Calculations on a Ga atom (neighbours O at 1.83, 1.84 and 1.91 Å; H at 1.57 Å; nearest metal Ga at 2.98 Å; 1.57 Å from the defect) at an O vacancy with one H 3.5 Å away (charge -1; as H on metal; the missing O was bonded to 2 In and 1 Ga; the metals nearest to the vacant site are In at 1.7 Å, In at 1.8 Å, In at 2.1 Å, In at 3.0 Å and In at 3.6 Å) in amorphous indium gallium zinc oxide with an atomic ratio of In:Ga:Zn = 4:1:1 with r2SCAN ΔSCF (remark: not checked against measurements; a learned potential made the glass; it may ionize in a larger cell; metals trap two of the electrons, and in HSE06 such forms are almost never as stable as charge +1; without the cell's charged background, about 0.2 eV higher per unit of positive charge) yield a core-level Ga 2p binding-energy shift (relative to its element's mean in the defect-free film) of -0.25 eV.